Calculated properties

[M05-2X] wurtzite CdSe, uniaxial strain ∥ [1-100]: -1%: theoretical direct band gap = 3.812 eV; vs lab value: unstrained CdSe (P63mc): band gap 1.8 eV (0 K)
[HSE06 hybrid DFT] trigonal PbHg2ZnTe4 [P3m1]: theoretical direct band gap = 0.769 eV, hole effective mass m_h* harmonically averaged over directions = 0.247 m0
[r2SCAN meta-GGA] rhombohedral Li4CdN2 [R-3m]: theoretical direct band gap = 1.757 eV
[HSE06 hybrid DFT] tetragonal MgAg2SiTe4 [I-42m]: theoretical direct band gap = 1.427 eV
[LMBJ] AlSiP [P3m1], -3% biaxial strain in the (0001) plane: theoretical direct band gap = 2.735 eV
[DD-r²SCANH] wolframite-type ZnWO4, uniaxial strain ∥ [001]: +2.4%: theoretical direct band gap = 5.021 eV
[HSE06 hybrid DFT] tetragonal KAuF4 [I4/mcm]: theoretical direct band gap = 4.775 eV
[evGW0@r²SCAN] CdTiSeO6 [P312]: theoretical direct band gap = 4.286 eV
[HSE06 hybrid DFT] tetragonal Rb2O [P4_2/mnm]: theoretical direct band gap = 1.494 eV
[r²SCAN+D3(BJ)-ATM] tetragonal Y2VSbO8 [I-4m2], in the Y2VAsO8 lattice: theoretical direct band gap = 4.179 eV
[DD-RSH-CAM] rhombohedral Sc2S3 [R-3], under an applied pressure of 1.5 GPa: theoretical direct band gap = 3.209 eV; vs lab value: Sc2S3 (Fddd) at ambient pressure: band gap 2.8 eV
[r2SCAN meta-GGA] rhombohedral YInS2 [R-3m], in the ScInS2 lattice: theoretical direct band gap = 1.429 eV